Simulation summary

Fm-3m Ar(110) on F-43m YPtSb(110); r2SCAN+rVV10 with HSE06 band edges; valence offset (film less substrate): -7.90 eV; conduction offset (film less substrate): 1.87 eV
Cu2GeTe3(010) on top of CuTe(001); r2SCAN+rVV10; work of separation: 0.235 J/m²; shortest distance across: 3.44 Å; contact potential: 0.0691 eV
NiMnSb(110) on top of LaMg3(110); r2SCAN+rVV10; work of separation: 2.28 J/m²; shortest distance across: 2.55 Å; contact potential: 0.887 eV
InP(111)B on top of rhombohedral Al2O3(0001); r2SCAN+rVV10; work of separation: 1.20 J/m²; shortest distance across: 2.10 Å; interface dipole: -0.195 eV
BaCu4S3(011) on top of LaOF(100); r2SCAN+rVV10 with HSE06 band edges; valence offset (film less substrate): 3.10 eV; conduction offset (film less substrate): -2.42 eV
C2/c NdB3O6(10-1) on Fd-3m Si(100); r2SCAN+rVV10 with HSE06 band edges (remark: 4f levels left out); valence offset (film less substrate): -3.12 eV; conduction offset (film less substrate): 3.21 eV
Pmn21 WTe2(001) on Fm-3m PaN(111); r2SCAN+rVV10; work of separation: 2.04 J/m²; shortest distance across: 3.08 Å; contact potential: 1.35 eV
SiGe (Ge content 9.375%)–Si heterointerface on a (110) Si0.75Ge0.25 substrate; HSE06 + SOC; electron barrier from the first layer into the second: -0.0519 eV; hole barrier from the first layer into the second: 0.0510 eV; theoretical first layer's gap: 1.05 eV; theoretical second layer's gap: 1.05 eV